Calculated properties

Crystal	Space group	Functional	ΔE(VB1–VB2) [eV]
ZrCu<sub>2</sub>S<sub>3</sub>	C2/m	DFT-r2SCAN	0.01
C<sub>15</sub>H<sub>11</sub>F<sub>2</sub>NO	P-1	r²SCAN+rVV10	0.01
Bi<sub>2</sub>AgCsO<sub>4</sub>	C2/m	r²SCAN+rVV10	0.57
TiYO<sub>3</sub>F	C2/m	DFT-r2SCAN	0.00
C3H10NO5P	P21/c	r²SCAN+rVV10	0.00
Ga<sub>2</sub>AgCsCl<sub>8</sub>	P-3	r²SCAN+rVV10	0.00
HgPbK<sub>2</sub>I<sub>4</sub>	C2/m	r²SCAN+rVV10	0.00
C<sub>5</sub>H<sub>4</sub>NI	Fdd2	r²SCAN+rVV10	0.00
NaZn(CO<sub>3</sub>)(OH)	Pc	DFT-r2SCAN	0.31
C<sub>12</sub>H<sub>8</sub>B<sub>2</sub>I<sub>2</sub>	C2/m	r²SCAN+rVV10	0.05
cubic holmium oxide	-	DFT-r2SCAN	0.00
ScCl<sub>3</sub>·6H<sub>2</sub>O	P2<sub>1</sub>/c	r²SCAN+rVV10	0.00
Au<sub>2</sub>Na<sub>3</sub>KP<sub>2</sub>	Pm	DFT-r2SCAN	0.25
AlYSe<sub>3</sub>	Pm	r²SCAN+rVV10	0.20
Ra2ZrSe4	I4/mmm	r²SCAN+rVV10	0.00
CaLa<sub>2</sub>S<sub>4</sub> (calcium lanthanum sulfide)	Pnma	r²SCAN+rVV10	0.00
HgCu<sub>2</sub>GeSeS<sub>3</sub>	Cm	DFT-r2SCAN	0.00
C<sub>9</sub>H<sub>15</sub>N<sub>3</sub>O<sub>6</sub>S	P-1	r²SCAN+rVV10	0.06
Ag<sub>2</sub>TeS	Cm	r²SCAN+rVV10	0.81
HgCeLi<sub>2</sub>Se<sub>4</sub>	P2/m	DFT-r2SCAN	0.56
Au<sub>5</sub>Tb<sub>2</sub>F<sub>21</sub>	P-1	DFT-r2SCAN	0.00
La2AgGaS5	Cmc21	DFT-r2SCAN	0.00
RbCsSiSe<sub>2</sub>S	C2/m	r²SCAN+rVV10	0.00
SrAlO<sub>4</sub>B	Pccn	DFT-r2SCAN	0.00
Na2BeGeCl6	R3	r²SCAN+rVV10	1.17
Mg<sub>2</sub>CaRb<sub>3</sub>Br<sub>9</sub>	P-3m1	r²SCAN+rVV10	0.00
C10H22O2Sn	P-1	r²SCAN+rVV10	1.21
PtRb<sub>2</sub>S<sub>2</sub>	Immm	r²SCAN+rVV10	1.01
Ca<sub>8</sub>As<sub>5</sub>H	I-4	r²SCAN+rVV10	0.00
Al<sub>7</sub>S<sub>10</sub>	R32	DFT-r2SCAN	0.02
ScHo<sub>2</sub>Na<sub>3</sub>Te<sub>6</sub>	C2/m	r²SCAN+rVV10	0.00
BiHfTaO6	P-31c	DFT-r2SCAN	1.18